First-principles data

Pt4GeV (P-6m2, hexagonal) by DFT (r2SCAN) => net spin moment 0.31 μB per atom
SbPbAsO6 (P312, trigonal) by DFT-PBE => harmonic average of the effective mass of holes over crystal directions 0.668 m0
C15 Co2Sc by DFT-PBEsol => c44 70.15 GPa, highest spin magnetic moment among all atomic sites 0.841 Bohr magnetons, Voigt-Reuss-Hill Poisson ratio ν_VRH 0.227, polycrystalline P-wave velocity 5.015 km/s, transverse wave speed c_T in a polycrystalline solid 2.979 km/s, elastic-constant Debye temperature T_D 418.2 K [lab value: Debye temperature = 457 K (MgCu2 type, calorimetric, extrapolated to 0 K)]
GaSc2YN4 (I4/mmm, tetragonal) by r2SCAN+SOC (remark: doubtful: it includes the strain energy of another functional's geometry) => enthalpy of formation -1.51 eV/atom
rhombohedral FeF3 (R-3c, rhombohedral), (0001) in-plane biaxial strain of +3% by PBE+U => highest spin magnetic moment among all atomic sites 4.465 Bohr magnetons [lab value: unstrained FeF3 (rhombohedral, R-3c): ordered moment = 4.45 μB (for Fe, neutron diffraction)]
Hg2Cd2S3Te (P3m1, trigonal) by DFT (LDA) => enthalpy of formation -0.37 eV/atom
Al3CuPt (P3m1, trigonal) by EAM (force field) (remark: doubtful: it relaxed to a cell whose proportions differ from the given one's by over 8%; without LO-TO splitting) => highest Γ-point phonon frequency 332 cm⁻¹
PbRb2O3 (Cmcm, orthorhombic), +1.6% strain along [100], no Poisson relaxation by SevenNet-0 (machine-learned potential) => ΔE vs. the undeformed cell 1.052 meV atom⁻¹, uniaxial stress (+ tensile, − compressive) 0.931 GPa